Calculations on Ba3Ni2P4 (C2/m) with r2SCAN yield an ε′(633 nm) of 4.1 and an imaginary part of the dielectric function at 633 nm of 7.0.

Calculations on CsGe3TaO9 (P-6c2) with r2SCAN yield a Bader partial charge averaged over Cs sites of 0.91 e, a Bader partial charge averaged over Ge sites of 2.53 e, a Bader partial charge averaged over Ta sites of 3.13 e and a Bader partial charge averaged over O sites of -1.29 e.